DFT results

Cu_4 cluster on hydroxylated α-Al2O3(0001) with 15.3 bridging OH groups per nm², unreacted adsorbed state by rev-vdW-DF2 (remark: the same calculation in r2SCAN+rVV10 missed its lab check; the flat form isn't level) → energy of the heaped or upright form less the flat-lying form -0.89 eV
amorphous Ga-Zn oxide (Ga:Zn = 1:2), O atom (bonded to 2 Ga and 1 Zn; 3.50 Å from the defect) at interstitial H (charge -1; as a hydroxyl; nearest metals Zn at 2.4 Å, Ga at 2.4 Å, Zn at 2.4 Å, Zn at 2.7 Å and Zn at 2.7 Å) by r2SCAN (remark: not checked against measurements; a learned potential made the glass; metals trap two of the electrons, and in HSE06 such forms are almost never as stable as charge +1; without the cell's charged background, about 0.2 eV higher per unit of positive charge; with the core hole its sign may differ) → initial-state O 1s core-level shift (CLS) from the mean O binding energy in the defect-free film 0.23 eV, O 1s BE shift (initial state only, same atom, defective minus pristine) -0.05 eV